Simulation summary

sodium vanadium telluride Na3VTe4 (#160) / PBEsol / bulk modulus: 21 GPa
TaCu2Al5 intermetallic (#139), at 6 GPa / HSE06 / bulk modulus: 149 GPa
Ti3Ru2Al intermetallic (#123) / HSE06 / bulk modulus: 194 GPa
Y6Fe4AgAu intermetallic (#139) / PBEsol / bulk modulus: 73 GPa